Simulation summary

triclinic GeSiS3O [P1, triclinic]; DFT (r2SCAN); mean interatomic distance between sulfur and its 2 nearest neighbouring atoms 2.172 angstrom
orthorhombic W2MoS6O3 [Cmmm, orthorhombic]; DFT (PBEsol); mean interatomic distance between sulfur and its 2 nearest neighbouring atoms 2.345 angstrom
orthorhombic Tl2Ga2SeTeS2 [Pma2, orthorhombic]; DFT (PBEsol); mean interatomic distance between sulfur and its 2 nearest neighbouring atoms 2.328 angstrom
orthorhombic W2MoS8O [Cmmm, orthorhombic]; DFT (PBEsol); mean interatomic distance between sulfur and its 2 nearest neighbouring atoms 2.300 angstrom